Calculated properties

stannite Cu2ZnSiTe4 (space group I-42m) | r2SCAN+rVV10 | volume 26.2 Å^3/atom
Rb2Li2ZrSe4 (space group C222) | r2SCAN+rVV10 | theoretical density 3.73 g/cm^3 | ΔE vs. competing phases 32 meV/atom | cohesive energy 3.91 eV per atom
Cs6MgO4 (space group P6_3mc), (11-20) surface | r2SCAN+rVV10 (remark: perhaps lowered by a distortion) | surface formation energy 0.18 J m-2
HfMoAl (space group Amm2) | r2SCAN | magnetization M 0.00 μB per atom